{"compound": "H-covered Ge(111)", "system": "reaction SiHCl3(g) + H* → SiHCl2* + HCl(g) (exchange with a surface group; the two bonds swap partners) at a surface Ge atom, 1.25 nm² cell", "method": "RPBE//r2SCAN+rVV10", "remark": "not checked against measurements", "activation energy from the adsorbed state [eV]": 2.29, "saddle-point energy relative to the separated reactants [eV]": 2.48, "reverse barrier from the adsorbed products [eV]": 1.62, "overall energy barrier including desorption (largest rise from any state to a later one) [eV]": 2.48}
{"compound": "Cl-covered Si0.5Ge0.5(100) surface (2×1, 1 Cl on each dimer atom)", "system": "etch step (*Ge)(*Si)(*SiCl)GeCl + HCl(g) → (*Si)(*SiCl)GeCl2 + *GeH (HCl breaking the Ge-Ge back bond), at the Ge that starts bonded to Cl at 2.16, Si at 2.40, Si at 2.47 and Ge at 2.44 Å, whose 2.44 Å bond breaks, 1.22 nm² cell", "method": "HSE06-D3(BJ)//r2SCAN+rVV10", "remark": "r2SCAN+rVV10 missed its lab check on barriers; a lower path may exist; one random arrangement of the alloy", "activation energy from the adsorbed state [eV]": 2.03, "relative TS energy (separated reactants = 0) [eV]": 1.85, "energy barrier for the reverse reaction [eV]": 1.22, "overall activation energy (maximum energy increase from any state to any subsequent state) [eV]": 2.03}
{"compound": "bare alpha-Al2O3(0001)", "system": "ligand transfer O* + NbCl5 → O-NbCl4* + Cl*, which hands Cl to a top Al atom (originally bonded to 3 O), simulation cell with a 1.37 nm² cross-section parallel to the surface", "method": "ωB97M-V//r2SCAN+rVV10", "remark": "not checked against measurements; a higher saddle may lie on the way", "activation energy from the adsorbed state [eV]": 0.10, "transition-state energy vs. reactants at infinite separation [eV]": -3.03, "energy barrier for the back reaction [eV]": 0.67, "overall energy barrier (largest energy rise from any state to any later state) [eV]": 0.10}
{"compound": "a-HfO2 with an OH site density of 6.7 sites/nm²", "system": "reaction O-H* + Hf(MeCp)2Me(OMe) → O-Hf(MeCp)2Me* + MeOH (Hf(MeCp)2Me(OMe) = methoxo(methyl)bis(methylcyclopentadienyl)hafnium), cell footprint 1.19 nm²", "method": "r2SCAN+rVV10", "remark": "this method missed its lab check on barriers; a lower path may exist; one patch of a glass that a learned potential made", "activation barrier from the adsorbed state [eV]": 0.85, "E_TS − E(separated reactants) [eV]": -0.71}
{"compound": "hydroxylated MgO(111) with 13.1 μ-OH per nm²", "system": "reaction OH* + aniline → NHPh* + H2O (surface group's replacement), cell cross-section 0.91 nm² parallel to the surface", "method": "rev-vdW-DF2//r2SCAN+rVV10", "remark": "not checked against measurements; a lower path may exist; the product isn't quite the equation's", "activation energy from the adsorbed state [eV]": 2.43, "saddle-point energy relative to the separated reactants [eV]": 1.93, "reverse barrier from the adsorbed products [eV]": 0.18}
{"compound": "O(2×1)/Mo(110) (θ = 0.50 ML, threefold hollow)", "system": "reaction H2O → OH* + H* (dissociative adsorption), cell cross-section 1.12 nm² parallel to the surface", "method": "rev-vdW-DF2//r2SCAN+rVV10", "remark": "r2SCAN+rVV10 missed its lab check on barriers", "activation energy from the adsorbed state [eV]": 0.35, "saddle-point energy relative to the separated reactants [eV]": -0.32, "activation energy for the back reaction [eV]": 0.49}
{"compound": "GaAs(110), with one OH on each top Ga and one H on each top As", "system": "etch step *AsH + HF(g) → F (on 1 Ga) + *AsH-H (HF splitting its H-F bond), simulation cell with a 1.35 nm² cross-section parallel to the surface", "method": "RPBE//r2SCAN+rVV10", "remark": "not checked against measurements; a higher saddle may lie on the way; the surface is metastable, as it has a lower form", "activation energy from the adsorbed state [eV]": 1.86, "transition-state energy vs. reactants at infinite separation [eV]": 1.35, "energy barrier for the back reaction [eV]": 0.67}
{"compound": "α-cristobalite SiO2(101) with 4.9 single silanols per nm²", "system": "reaction O-AlCl2* + NH3 → O-AlCl(NH2)* + HCl (co-reactant's ligand exchange; following O-H* + AlCl3 → O-AlCl2* + HCl; the grafted Al is bonded to one O and one OH of the surface), 1.63 nm² cell", "method": "HSE06-D3(BJ)//r2SCAN+rVV10", "remark": "r2SCAN+rVV10 missed its lab check on barriers; a higher saddle may lie on the way; no saddle was found", "activation energy from the adsorbed state [eV]": 1.67}
{"compound": "otherwise H-saturated Si(001)(2×1)", "system": "reaction SiCl3* + H* → SiCl2* + HCl(g) (elimination from an adsorbed fragment; the group's Cl leaves with the other site's H, and its Si atom bonds to that site) at the two atoms of one dimer (Si-SiCl3 and Si-H), cell cross-section 2.36 nm² parallel to the surface", "method": "ωB97M-V//r2SCAN+rVV10 with a CCSD(T) cluster correction", "remark": "not checked against measurements", "reaction barrier [eV]": 3.33, "reverse barrier from the adsorbed products [eV]": 1.07}
{"compound": "bare TiN(100) surface", "system": "reaction [C2H6N]* + Ru(EtCp)(dmpd) → dmpd* + [C2H6N]Ru(EtCp) (Ru(EtCp)(dmpd) = (2,4-dimethylpentadienyl)(ethylcyclopentadienyl)ruthenium) at a full inhibitor layer of bis(dimethylamino)dimethylsilane (bound by SiMe2(NMe2)2 → SiC4H12N* + C2H6N*; 1.1 per nm²), cell footprint 1.78 nm²", "method": "rev-vdW-DF2//r2SCAN+rVV10", "remark": "not checked against measurements; a higher saddle may lie on the way; a structure isn't fully relaxed; from a constrained structure, not a true saddle; its electronic state is in doubt; the true top may be higher", "activation barrier from the adsorbed state [eV]": 3.95}
{"compound": "β-Si3N4(0001) with 6.0 OH and 6.0 NH per nm², carrying the product of Mo(CO)6 → Mo(CO)5* + CO", "system": "reaction Mo(CO)5* + H2 → Mo(CO)4(H2)* + CO, cell footprint 1.50 nm²", "method": "ωB97M-V//r2SCAN+rVV10", "remark": "not checked against measurements; the ligand could probably leave far faster unaided; the slab has a lower form", "activation barrier from the adsorbed state [eV]": 1.04, "E_TS − E(separated reactants) [eV]": 0.94}
{"compound": "(110) surface of tungsten carrying 0.9 F per nm² on the terrace", "system": "etch step *WF3 + *F → WF4(g) (the W is an adatom, and takes F from the terrace), simulation cell with a 1.13 nm² cross-section parallel to the surface", "method": "RPBE//r2SCAN+rVV10", "remark": "not checked against measurements", "activation energy E_a [eV]": 1.02, "reverse barrier from the adsorbed products [eV]": 0.74}
{"compound": "hydroxylated β-Ga2O3(010) with 5.8 terminal and 5.8 bridging OH/nm²", "system": "reaction O-H* + GaEt3 → O-GaEt2* + C2H6 (first ligand exchange), cell cross-section 1.37 nm² parallel to the surface", "method": "rev-vdW-DF2//r2SCAN+rVV10", "remark": "r2SCAN+rVV10 missed its lab check on barriers; a lower path may exist", "activation energy from the adsorbed state [eV]": 0.72, "saddle-point energy relative to the separated reactants [eV]": -0.33, "reverse barrier from the adsorbed products [eV]": 1.38, "overall energy barrier including desorption (largest rise from any state to a later one) [eV]": 0.72}
{"compound": "a-GeS2", "system": "reaction Ge-S + H2O → Ge-OH + H-S of one molecule with one Ge-S bond, mean of representative bonds, n = 3", "method": "r2SCAN+rVV10", "remark": "barely checked against measurements; a learned potential made the glass; probably about 0.2 eV too low, to judge by coupled cluster on molecules; a higher saddle may lie on the way; at some sites a higher saddle may lie on the way; at some sites it includes the molecule's move from another atom, where it may react more easily", "activation energy relative to the molecule's lowest-energy state next to the bond [eV]": 0.96}
{"compound": "clean (0001) facet of Co", "system": "reaction Mo(NMe2)4 → Mo(NMe2)3* + NMe2* (Mo(NMe2)4 = tetrakis(dimethylamido)molybdenum), cell footprint 0.84 nm²", "method": "RPBE//r2SCAN+rVV10", "remark": "r2SCAN+rVV10 missed its lab check on barriers; crowded by its periodic images", "activation barrier from the adsorbed state [eV]": 0.43, "E_TS − E(separated reactants) [eV]": 1.20}
{"compound": "otherwise H-covered diamond(001)-2×1", "system": "reaction H(g) + CH3* → CH2* + H2(g) (abstraction by a radical) at a surface C atom, with an H-terminated C neighbour, 1.01 nm² supercell", "method": "r2SCAN+rVV10", "remark": "this method missed its lab check on barriers", "activation energy from the adsorbed state [eV]": 0.20, "saddle-point energy relative to the separated reactants [eV]": 0.11, "reverse barrier from the adsorbed products [eV]": 0.51, "overall energy barrier including desorption (largest rise from any state to a later one) [eV]": 0.20}